Simulation summary

Compound & Symmetry & Method & Result \\
\hline
NbCoSr$_{3}$N$_{4}$ & #14 & DFT-r2SCAN & maximum magnetic moment on an individual atom 1.59 μB; saturation magnetisation μ_0M_s 0.00 T; energy of the lowest non-ferromagnetic order relative to the ferromagnetic state -7 meV per magnetic atom \\
FeSi$_{3}$O$_{8}$ & #3 & r²SCAN+U & calculated density 2.39 g/cm3; signed distance to the hull of all other phases (positive above) 183 meV/atom \\
NdCuO3 & Imma & r²SCAN+U & calculated density 7.57 g/cm3; signed distance to the hull of all other phases (positive above) 39 meV/atom \\
SnPb$_{3}$AuKRbCs & #11 & r²SCAN+rVV10 & net spin moment 0.0 μ_B/atom \\